Calculated properties

## BaAu2O2 (space group I41/amd)
r²SCAN results
electron–LO-phonon coupling constant αe: 1.90
stabilisation energy of the electron polaron: 39 meV
electron polaron effective mass: 0.51 m0
Fröhlich polaron coupling constant for holes: 2.89
hole polaron binding energy: 61 meV
hole polaron effective mass: 2.1 m0

## ordered Mg0.25Cd0.25Zn0.5O (space group I-42m)
r²SCAN results
electron–LO-phonon coupling constant αe: 0.841
stabilisation energy of the electron polaron: 57 meV
electron polaron effective mass: 0.27 m0
Fröhlich polaron coupling constant for holes: 2.32
hole polaron binding energy: 160 meV
hole polaron effective mass: 2.7 m0